Calculated properties

## InAl3P4 (space group Amm2)
r2SCAN results
electron effective mass m*: 0.33 m0

## chalcopyrite CuAlSe2
PBE results
electron effective mass m*: 0.11 m0

## wurtzite MgSe (space group P6_3mc)
r2SCAN results
electron effective mass m*: 0.22 m0

## WMoS2Te2 (space group P3m1)
rev-vdW-DF2 results
electron effective mass m*: 0.53 m0

## PdBrCl (space group Cc), 1 + 1 superlattice
LDA results
electron effective mass m*: 0.62 m0

## ZrSnS3Te (space group P1), 3 + 3 superlattice
r2SCAN results
electron effective mass m*: 1.33 m0

## HfTiSi2C4 (space group P3m1), 1 + 1 superlattice
MS2 results
electron effective mass m*: 0.59 m0

## HfSnS2Se2 (space group P3m1)
rev-vdW-DF2 results
electron effective mass m*: 0.47 m0